DFT results

| Crystal | Symmetry | System | Method | Calculated E_gap [eV] |
|---|---|---|---|---|
| TiW2CrN4 | P3m1 | (0001) plane strained biaxially by -2.4% | optPBE-vdW | 0.00 |